Simulation summary

TaVCo10Cu4 (Cmmm) / PET-OMat-S (machine-learned potential) / S-wave velocity of the polycrystalline material 2.825 km/s / Debye temperature (elastic) 416.4 K
CsRb3Li2Sb2 (Pm) / LDA (remark: doubtful: it includes the strain energy of another functional's geometry) / Cs₂LiSb–Rb₂LiSb mixing energy (Cmcm endmembers as reference) 2.982 meV/atom
KZnSb (P-6m2) / HSE06 / theoretical electronic band gap 1.1 eV
CoPt₂Ni₂Si₄, (11-20) surface slab, about 8 Å thick, with Mo for the outermost Co / N12 / density of states within about 0.2 eV of the Fermi energy 0.518 states/eV per atom
Cs₄Al₄AsTe₇ (P1), far pair / HSE06 / theoretical width of the largest electronic gap close to EF 1.544 eV / theoretical HOMO-LUMO energy gap ΔEHL 1.411 eV / total spin magnetic moment of the cell 2 μB / maximum atom-resolved spin moment 0.416 μB / pair association energy (negative favors association) 0.004 eV
ordered Cd₀.₈Hg₀.₂Se (R3m), (11-20) surface plane, 6.5 Å film / HSE06 / theoretical electronic band gap 2.1 eV
RbNaPtF₆ (P312), neutral Naᵢ, 27-atom cell / r2SCAN / total spin magnetic moment of the cell 1 μB / maximum atom-resolved spin moment 0.222 μB
ScRuC₂ (P4/nmm) / TASK / density of states within about 0.4 eV of the Fermi energy 0.458 states/eV per atom
Cd5Zn5S8Se2 (Cm), Bi substituting for Se (site 2 of 2), 1 in 4 / r2SCAN (remark: doubtful) / total spin magnetic moment of the cell 0.333 μB / maximum atom-resolved spin moment 0.087 μB
Ga₅AlN₆ (Pm), neutral Va_Ga (site 1 of 5), 24-atom cell, from the pure elements / rMS-RPBEl (remark: doubtful: it includes the strain energy of another functional's geometry) / E_f 6.4 eV
In₂Te₅(II) (C2/c), freestanding sheet, 1 layer / r2SCAN+D3(BJ) / ionisation energy 5.2 eV
GaAlAs2 (Imm2), (100) surface, 9.3 Å film / r2SCAN (remark: doubtful: the gap is so narrow that the bands may be crossed or inverted) / theoretical Eg^dir 0.328 eV
MgLaCu₂Ga₂ (P-3m1), (11-20) surface plane, 8.5 Å film / BLYP (remark: doubtful: it includes the strain energy of another functional's geometry) / surface energy γ 0.9 J m⁻²
Fe₅Ni₆Ge (Immm), (001) surface plane, 15.7 Å film / PBEsol / net spin moment 1.3 μB per atom
La₆Sb₅Se (C2/m), K_La (site 1 of 2), 1 in 18 / PBEsol / density of states within about 0.4 eV of the Fermi energy 0.210 states/eV per atom
Sc₄IrAl₃ (Pmmm) / r2SCAN+SOC / density of states within about 0.4 eV of the Fermi energy 0.382 states/eV per atom
ordered Ta₀.₇₅Nb₀.₂₅As₀.₅P₀.₅ (Cm) / PET-MAD-S 1.6 (machine-learned potential) / heat of formation -0.9 eV per atom
LaSF (P-6m2), (11-20) surface plane, 16.4 Å film / vdW-DF-cx (remark: doubtful: it includes the strain energy of another functional's geometry) / surface energy γ 1.1 J m⁻²
TiRuFeGe (F-43m) / PBEsol (remark: without LO-TO splitting) / top zone-centre optical mode 270 cm^-1
double perovskite Ba₂CdReO₆, Sr_Ba, 1 in 8 / PBEsol / density of states within about 0.4 eV of the Fermi energy 0.438 states/eV per atom / spin polarisation near the Fermi level 49.73 % / total spin magnetic moment of the cell 3.949 μB / maximum atom-resolved spin moment 0.483 μB
CuAl₈ (I4/mmm) / PET-OMAD-S (machine-learned potential) / volume per atom 15 Å3/atom
ordered Cd₀.₈₇₅Hg₀.₁₂₅Se₀.₈₇₅Te₀.₁₂₅ (Cm), neutral Va_Se (site 6 of 7), 32-atom cell, from the pure elements / r2SCAN / E_f 1.9 eV
FeNi2InC (P4/mmm), neutral In vacancy, 30-atom cell / PBEsol (remark: not the ground state) / spin polarisation near the Fermi level -3.93 %
VW₂Cr₃ (P4/mmm), (110) surface plane, 6.3 Å film / MACE-MPA-0 (machine-learned potential) / surface energy γ 2.9 J m⁻²